Simulation summary

Crystal & Space group & System & Functional & Result \\
\hline
TiVN & P4/nmm & - & PBEsol with the coupling to phonons & electronic heat capacity coefficient γ$_{el}$ 3.76 mJ/(mol K²) \\
ZnTe & F-43m & - & r2SCAN+rVV10, for one domain at 0 K & magnitude of d$_{33}$ along [001] 0.0 pC/N \\
ZrTeS & P3m1 & - & HSE06 & calculated smallest valence-to-conduction band separation at the same k-point 0.75 eV \\
BiSbTe$_{3}$ & R3m & - & AMSET without the carriers' screening of phonons (r2SCAN's bands fitted to HSE06's, with spin-orbit coupling) & thermoelectric power from AMSET for 10¹⁹ electrons/cm³ at 600 K -117 uV/K; intrinsic electron–polar-phonon scattering rate at 600 K 53.2 per ps \\
Sc$_{3}$MgCu$_{4}$ & R$\bar{3}$m & - & r2SCAN & rms Fermi velocity 4.85 10⁵ m/s; Drude plasma frequency for E ∥ a 4.46 eV; b-axis plasma frequency 4.46 eV; c-axis plasma frequency 4.17 eV \\
RbIrSi & P4/nmm & - & G0W0 from r2SCAN & G0W0 quasiparticle lifetime of electrons 2 eV above the Fermi level 6.5 fs; G₀W₀ IMFP for 2 eV electrons 2.9 nm; G₀W₀ IMFP for 5 eV electrons 0.6 nm; G0W0 hole lifetime at 2 eV 8.9 fs; inelastic scattering length of holes at 2 eV in the G0W0 approximation 2.86 nm \\
Ni$_{7}$Sn$_{8}$ (10$\bar{1}$) surface & P2/m & no spin & r2SCAN & surface energy σ 1.0 J/m2 \\
Sr$_{4}$ZrN$_{4}$ & P$\bar{1}$ & - & r2SCAN+rVV10 & theoretical density 4.71 g cm⁻³; energy relative to competing phases -44 meV atom⁻¹; cohesive energy (E$_{coh}$) 4.84 eV/atom \\
KPbBP$_{2}$O$_{8}$ & Cc & - & G0W0 with the Bethe-Salpeter equation (from r2SCAN) & calculated E$_{g}$^opt (G0W0+BSE) 6.31 eV; G0W0-BSE energy of the first direct exciton 6.38 eV; calculated exciton binding energy E$_{b}$ accounted for in the optical band gap 1.31 eV \\
Tb2Fe3Al & P21 & - & r2SCAN & theoretical density 8.04 g cm⁻³; energy relative to competing phases 65 meV atom⁻¹; total DOS at the Fermi energy 0.75 per eV per atom \\
barium hexatitanate & P$\bar{1}$ & - & r2SCAN & LTC in the direction of easiest heat flow at 300 K from the phonon Boltzmann equation at the r2SCAN level 2.54 W/mK \\
MgCdSeS & P3m1 & - & perturbation theory (r2SCAN) & optical dielectric constant (AMSET input) 4.9 \\
SrW$_{2}$O$_{6}$ & Pnma & - & HSE06 & theoretical density 7.72 g cm⁻³; energy relative to competing phases 99 meV atom⁻¹ \\
Sm$_{6}$RuO$_{12}$ & R$\bar{3}$ & - & Meep, on r2SCAN with the gap of HSE06 & ER of the wire-grid polarizer (WGP) at 193 nm 18.1 dB; 193 nm transmittance as a wire-grid polarizer 38 % \\
K$_{2}$CuSb & Cmcm & - & HSE06 & calculated E$_{gap}$ 1.8 eV \\
Li5BiS4 & Immm & - & r2SCAN's bands fitted to HSE06's (with spin-orbit coupling) & E$_{g}$ used (HSE06+SOC) 1.87 eV \\